Simulation summary

the reaction Rh(EtCp)(chd)* → Rh(cyclo[CH2CHCHCHCHCH])(EtCp)* + H* on Rh(111) precovered with 5.7 NH per nm², 1.57 nm² cell, chd: 1,3-cyclohexadiene
functional: RPBE//rev-vdW-DF2
remark: the reactant is unbound in this method, so this means little
activation energy (Ea) relative to the adsorbed reactant state: 1.48 eV

reaction AlH(N(CH3)2)* → AlH* + N(CH3)2* on Al/Cu-terminated θ-CuAl2(101)
functional: RPBE//rev-vdW-DF2
activation energy (Ea) relative to the adsorbed reactant state: 1.00 eV

*SiIN(C(CH3)(NCH3))(CH3) → *Me-amd + *SiI on CoSi2(110) (Co/Si-term.), Me-amd: N,N'-dimethylacetamidinate
functional: RPBE//rev-vdW-DF2
activation energy (Ea) relative to the adsorbed reactant state: 0.16 eV

the reaction Mo(CH2CHCH2)Cp(CO)2* → Mo(CH2CHCH2)(CO)2* + (Cp)* on Mo(110) precovered with 9.1 NH per nm², 1.75 nm² cell
functional: RPBE//rev-vdW-DF2
remark: the layer has a lower arrangement that the search missed; the layer rearranges into a higher form than its reference, and a lower one may exist; a lower path may have been missed; DFT didn't follow the whole path; the reactant is unbound in this method, so this means little
activation energy (Ea) relative to the adsorbed reactant state: 2.58 eV

reaction N2H4* → 2 NH2* on Ir(111) precovered with 1.9 hfac per nm², 1.61 nm² cell, hfac: hexafluoroacetylacetonate
functional: optB88-vdW//rev-vdW-DF2
remark: the same calculation in rev-vdW-DF2 missed its lab check on clean surfaces' barriers; the barrier may be too low, as DFT didn't follow the whole path
activation energy (Ea) relative to the adsorbed reactant state: 0.48 eV

Al(CH3CH(CH2)CH3)2Cl(a) → Al(CH3CH(CH2)CH3)2(a) + Cl(a) on Al-terminated D0_23-type ZrAl3(110)
functional: r2SCAN+rVV10//rev-vdW-DF2
remark: the same calculation in rev-vdW-DF2 missed its lab check
activation energy (Ea) relative to the adsorbed reactant state: 0.15 eV
transition-state level on the energy profile, with the gas-phase reactant as zero: -1.62 eV

CHCHCC* dissociation to C2H2* + C2* on Ni2Al3(10-11)-Al
functional: optB88-vdW//rev-vdW-DF2
remark: the same calculation in rev-vdW-DF2 missed its lab check
activation energy (Ea) relative to the adsorbed reactant state: 1.19 eV

elementary step AlH(CH3)2* → Al(CH3)2* + H* on the Al-terminated (110) surface of Al3Ti at a preadsorbed Al coverage of 17.1 nm⁻², A = 1.4 nm²
functional: r2SCAN+rVV10//rev-vdW-DF2
remark: the same calculation in rev-vdW-DF2 missed its lab check on clean surfaces' barriers
activation energy (Ea) relative to the adsorbed reactant state: 0.45 eV
reverse barrier referenced to the products adsorbed separately: 0.35 eV
transition-state level on the energy profile, with the gas-phase reactant as zero: -0.86 eV
transition-state energy relative to that on the clean surface, both referenced to the gas phase: 0.37 eV